DFT results

At the r2SCAN meta-GGA level, tetragonal CoMn2Sb2V (No. 115) shows a net magnetization of 0.00 μB per atom.
According to r2SCAN+rVV10, a (150)-oriented surface of orthorhombic CaGa (No. 63) has a surface formation energy of 0.86 J m⁻².
According to our DFT code (PBEsol), SiO2: α-quartz with 1 N and 2 Si added, and 1 O removed, in charge state −1, structure 9ffeb9 has an energy relative to the initial configuration of -5.76 eV.
According to r2SCAN meta-GGA, rhombohedral InO6Sr3Y (No. 167) has a formation energy per atom of -2.91 eV/atom.
According to r2SCAN meta-GGA, monoclinic O6SbSr2Y (No. 12) has a formation energy per atom of -2.94 eV/atom.
At the r2SCAN+rVV10 level, a (001)-oriented surface of ThCr2Si2-type Ir2LuSi2 (No. 139) shows a surface formation energy of 1.99 J m⁻².
According to r2SCAN hyperfine tensor, NV⁻ + 3 Si(cap) in a diamond host with lattice strain (+1.2%, +1.2%, 0%) has a dipolar part b of the ¹³C hyperfine tensor at C1 of 28.6 MHz.
At the r2SCAN meta-GGA level, a (20-1)-oriented surface of monoclinic As2W (No. 12) shows a workfunction of 5.09 eV.
According to GGA-PBE, a (010)-oriented surface of orthorhombic InLa9N6 (No. 65) has a surface formation energy of 0.68 J m⁻².
According to VASP (PBE+U), Au(100)|MgO|NiO|MgO at +0.6% strain has a work function of 3.57 eV, an ordering energy (ΔE_ord) of 56.1 meV and an ideal work of separation of 0.401 J m⁻².
According to HSE06+D3, tetragonal Cd2S4Sn (No. 121) has a net magnetization of 0.00 μB per atom.
At the DFT code (PBEsol) level, HfO2: polar orthorhombic HfO2 with 1 Sr and 2 H added, and 1 Hf and 1 O removed, in charge state +1, structure fc1ed7 shows an energy relative to the initial configuration of 0.52 eV.